Calculated properties

| crystal | symmetry | case | method | remark | result |
|---|---|---|---|---|---|
| trirutile O$_{6}$Ta$_{2}$V | - | substitutional Sb impurity at the Ta site, 1 out of 8 | HSE | not the ground state; doubtful: the cell isn't fully relaxed | substitution energy 5.81 eV |
| BaFe$_{2}$H$_{6}$ (10$\bar{1}$1) surface | P6/mmm | 9.2 Å thick layer | GGA-PBEsol | - | calculated bandgap 0.00 eV |
| antiperovskite OSnSr$_{3}$ | - | substitutional Te impurity at the Sn site, 1 out of 8 | LDA | doubtful | substitution energy -0.39 eV |
| Co$_{2}$Fe | R3m | substitutional Ir impurity at the Co site (16-fold site), 1 out of 16 | HSE | - | density of states N(E) averaged over approximately E$_{F}$ ± 0.4 eV 0.343 states/eV per atom; spin polarisation in the vicinity of the Fermi level -40.37 %; net spin magnetic moment per cell 53.43 μ_B; highest spin moment of any atom 3.299 μ_B |
| CaLaN$_{4}$ | C2 | - | r2SCAN-L | - | density of states N(E) averaged over approximately E$_{F}$ ± 0.4 eV 0.483 states/eV per atom |
| RuTi$_{3}$ (010) surface | Cmcm | 13.3 Å thick layer | r2SCAN+rVV10+SOC | doubtful: it includes the strain energy of another functional's geometry | surface energy γ 2.31 J m⁻² |
| AlGa$_{2}$Sr | Pnma | substitutional Sn impurity at the Al site, 1 out of 8 | r2SCAN+D3(BJ)-ATM | doubtful: it includes the strain energy of another functional's geometry | substitution energy -0.01 eV |
| Cd$_{7}$HgS$_{4}$Se$_{4}$ | P1 | neutral S vacancy (site 2 of 4), 32-atom simulation cell, with respect to the elemental phases | r²SCAN | - | formation energy E$_{f}$ 2.24 eV |
| Ag$_{2}$AuSn$_{4}$ | C2/m | - | r²SCAN | - | density of states N(E) averaged over approximately E$_{F}$ ± 0.4 eV 0.383 states/eV per atom |
| Fe5Co3 | I4/mmm | - | HSE | - | density of states N(E) averaged over approximately E$_{F}$ ± 0.2 eV 0.276 states/eV per atom; spin polarisation in the vicinity of the Fermi level -23.28 %; highest spin moment of any atom 3.135 μ_B |
| calcium metaplumbate | Pnma | - | r²SCAN | - | ΔE$_{f}$ -1.95 eV/atom |
| AlCu$_{2}$InS$_{4}$ (100) surface | I$\bar{4}$2m | 5.4 Å thick layer | PET-MAD-S 1.6 (machine-learned potential) | - | surface energy γ 0.89 J m⁻² |